Calculated properties

At the r2SCAN meta-GGA level, IrSbTe [P213] shows a volume of 22.3 Å³/atom.

According to r²SCAN with independent particles and r²SCANh's gap, where absorption reaches 1 per μm, chalcopyrite zinc germanium arsenide [I-42d, no. 122] (gap: own, wavelength: 589, thickness: 500) has an E(α = 1 μm⁻¹) of 1.25 eV.

At the r²SCAN+rVV10 level, tetragonal SrAg2SiTe4 [I-42m, no. 121] shows a net magnetization of 0.00 μ_B/atom.

According to r²SCAN+U, monoclinic vanadium sesquioxide (V2O3) [C2/c, no. 15] has a density of 4.91 g/cm3 and an energy relative to the most stable decomposition products of -47 meV/atom. As measured, V2O3 (corundum, R-3c) has a density of 4.87 g/cm³ (given as specific gravity).

According to r²SCAN+rVV10, trigonal GaSeCl [P3m1, no. 156] has a K0 of 27 GPa.

According to r2SCAN meta-GGA, monoclinic Y2Sc2Zr2BeB11 [Pm, no. 6] (no spin) has a density of 4.82 g/cm3 and an electronic DOS g(EF) of 0.284 per eV per atom.

According to DD-RSH-CAM with spin-orbit coupling, triclinic Cu3AlGeS5 [P1, no. 1] has a theoretical lowest direct band-to-band transition energy minus band gap in DD-RSH-CAM of 0.00 eV.

According to r2SCAN meta-GGA, Cu2HgSiTe4 [Pmn21] has a net magnetization of 0.00 μ_B/atom.

According to HSE06 hybrid DFT, cuspidine-type Nd4Ga2O9 has a ΔHf of -3.02 eV per atom.

According to r2SCAN meta-GGA, orthorhombic Mo3RuAl5B3 [Cmcm, no. 63] has a volume of 12.1 Å³/atom.

At the r2SCAN meta-GGA level, rock salt magnesium sulfide [Fm-3m, no. 225] (temperature: 300) shows a κL,c(300 K) from DFT (r2SCAN) + phonon BTE of 16.96 W m⁻¹ K⁻¹.

At the HSE06 hybrid DFT level, cubic Mg2OsH6 [Fm-3m, no. 225] shows a theoretical VBM–CBM gap of 4.66 eV.

According to r2SCAN meta-GGA, Hf3Ti2B8N [P-6m2] has a density of 9.04 g/cm3, an energy relative to the most stable decomposition products of 58 meV/atom, an atomization energy per atom of 7.06 eV per atom and an electronic DOS g(EF) of 0.11 per eV per atom.

According to r2SCAN meta-GGA, orthorhombic TlPbTa3TeO10F2 [P212121, no. 19] has a ΔHf of -2.49 eV per atom.

At the r2SCAN meta-GGA level, tetragonal CsCuSiS4 [I4/mcm, no. 140] shows a volume of 31.8 Å³/atom.

At the HSE06 hybrid DFT level, orthorhombic Mn3GeO8 [Pmmm, no. 47] shows a net magnetization of 0.25 μ_B/atom.

At the r2SCAN meta-GGA level, YZrPd6 [P63/mmc] shows a r2SCAN resistivity of a square wire of width 8 nm at 300 K, including any spin-orbit correction of 31.2 μΩ cm, an electron mean free time in the Drude model at 300 K of 53.9 fs, a Ziman resistivity ρe-ph at T = 77 K (r²SCAN plus SOC correction, if any) of 0.92 μΩ cm, a plasma energy ħω_p (r2SCAN) of 3.96 eV, a (1/ρ)(dρ/dT) of the phonon-limited resistivity at 300 K in r2SCAN with any SOC correction of 0.359 % per K and a maximum-to-minimum directional resistivity ratio from r2SCAN with any spin-orbit coupling correction of 1.36.

At the r²SCAN+rVV10 level, the (02-21) facet of rhombohedral ordered NaSn0.5Ge0.5Br3 [R3, no. 146] shows a surface energy σ of 0.21 J/m2.

According to r2SCAN meta-GGA, the (010) facet of orthorhombic Cu2ZnBSe3Cl [Pmn21, no. 31] has an ionization potential (IP) of 5.06 eV.

According to a fit to the RPA's screening (on r²SCAN's bands), tetragonal Cu2BeSiSe4 [I-4, no. 82] has a screening parameter of 1.26 Å⁻¹.

At the DFT-LDA level, the (112) facet of tetragonal ordered Ba0.5Ca0.5Sn3 [P4/mmm, no. 123] shows a work function of 3.66 eV.

According to r2SCAN meta-GGA, the (110) facet of tetragonal CoTaO4 [P-421m, no. 113] (no spin) has a surface energy σ of 1.28 J/m2.

At the Boltzmann equation in PET-MAD, on a structure that the potential relaxed and DFT didn't level, orthorhombic Li2ZnGeO2NF [P2221, no. 17] (temperature: 300) shows a proportion of lattice thermal conductivity due to interband phonon tunnelling at 300 K (Boltzmann transport, machine-learned interatomic potential) of 1.69 %, a 4-phonon scattering normalised by total scattering for heat-transporting modes at 300 K (phonon Boltzmann equation, MLFF) of 4.4 %, a phonon mean free path at which the normalized cumulative κL reaches 0.5 (BTE with an MLFF, T = 300 K) of 82.2 nm, a κph(300 K) along a from Boltzmann transport with a machine-learned force field of 23.56 W m⁻¹ K⁻¹, a κph,b (300 K, MLIP + BTE) of 7.28 W m⁻¹ K⁻¹ and a c-axis lattice thermal conductivity at 300 K from the Boltzmann transport equation with a machine-learned potential of 24.72 W m⁻¹ K⁻¹.

According to r²SCAN+rVV10, rhombohedral Ga7Te10 [R32, no. 155] has a net magnetization of 0.00 μ_B/atom.